formula; symmetry; system; method; remark; E_form [eV]
WSSe; -; neutral V_Se defect in a sheet, biaxial strain ε∥ = -1%, cell size 36 atoms, pure-element references; DFT (PBE); -; 2.15
HfSn3O8; Cmmm; neutral Hf-on-Sn antisite (site 2 of 2), 24-atom cell, from the pure elements; PET-MAD-S 1.6 (machine-learned potential); -; -5.78
NbWSi4; Cmmm; neutral Si vacancy (next to 3 Nb, 5 Si and 2 W), 36-atom cell, from the pure elements; DFT (PBEsol); -; 3.44
W3MoS2Se6; Pm, #6; neutral V_W defect (site 1 of 3), 24-atom host supercell, chemical potentials taken from the elemental phases; DFT (PBE); doubtful: it includes the strain energy of another functional's geometry; 4.69
WB; C2/c, #15; neutral B_i defect, 32-atom host supercell, B-rich regime; SevenNet-0 (machine-learned potential); -; 1.59
SnGe2SiO8; P2; neutral O vacancy (site 3 of 4), 24-atom cell, from the pure elements; DFT (PBEsol); -; 3.61
CsAgF3; I4/mcm, #140; neutral V_Ag defect, 30-atom host supercell, chemical potentials taken from the elemental phases; DFT-LDA; doubtful: it includes the strain energy of another functional's geometry; 1.77
Li4Nb3Mn3Te2O16; Cm, #8; neutral V_O defect (site 2 of 12), 28-atom host supercell, chemical potentials taken from the elemental phases; DFT (r2SCAN); not the ground state; 3.83
FeCoNi6; P4/mmm; neutral Ni vacancy (next to 4 Co and 8 Ni), 32-atom cell, from the pure elements; DFT (PBEsol); -; 1.85
IrCoNiAl3; P4mm, #99; neutral V_Ni defect, 24-atom host supercell, chemical potentials taken from the elemental phases; DFT (PBEsol); -; 1.22
ScAu3; P63/mmc; neutral Au vacancy, 24-atom cell, Au-rich; MACE-MPA-0 (machine-learned potential); -; 0.96
Lu3In2N5; C2/m; neutral N vacancy (site 1 of 3), 30-atom cell, from the pure elements; PET-OMAD-S (machine-learned potential); -; 1.63
TiTaAl2; C2/m, #12; neutral V_Ti defect (next to 8 Al, 2 Ta and 2 Ti), 36-atom host supercell, chemical potentials taken from the elemental phases; DFT (r2SCAN); -; 2.37
MgZn3S4; P3m1, #156; neutral V_Mg defect, 32-atom host supercell, chemical potentials taken from the elemental phases; DFT (PBEsol); -; 5.48
Sn2Si4C5Ge; P3m1, #156; neutral V_Si defect (site 1 of 4), 36-atom host supercell, chemical potentials taken from the elemental phases; DFT (PBE); -; -1.34
Sb4SSeTe4; P1, #1; neutral Cu_i defect, 30-atom host supercell, chemical potentials taken from the elemental phases; PET-OMAD-S+D3(BJ) (machine-learned potential); -; 0.78
Ga2NAs; P-4m2, #115; neutral Ga_As defect, 32-atom host supercell, chemical potentials taken from the elemental phases; PBE+D3(BJ); doubtful: it includes the strain energy of another functional's geometry; 1.15
In6PAs5; P3m1, #156; neutral H_i defect, 36-atom host supercell, chemical potentials taken from the elemental phases; MACE-MPA-0 (machine-learned potential); -; 1.26
GeSi5N8; Pm, #6; neutral V_N defect (site 5 of 8), 28-atom host supercell, chemical potentials taken from the elemental phases; PET-OMat-S (machine-learned potential); -; 4.95
MgZnO2; R-3m; neutral Zn vacancy, 28-atom cell, from the pure elements; DFT-LDA; doubtful; 5.09
TaW6Mo; P2/m, #10; neutral Mo_Ta defect, 32-atom host supercell, chemical potentials taken from the elemental phases; DFT (PBEsol); -; 0.19
ZrWAlC; P-6m2, #187; neutral V_Zr defect, 32-atom host supercell, chemical potentials taken from the elemental phases; SevenNet-l3i5 (machine-learned potential); -; 3.17
MoP; P63/mmc, #194; neutral V_Mo defect (site 2 of 2), 32-atom host supercell, Mo-rich regime; LAK; doubtful: it includes the strain energy of another functional's geometry; 1.40
M'-YTaO4; P2/c, #13; neutral V_Ta defect, 24-atom host supercell, chemical potentials taken from the elemental phases; DFT (r2SCAN); doubtful: it includes the strain energy of another functional's geometry; 18.31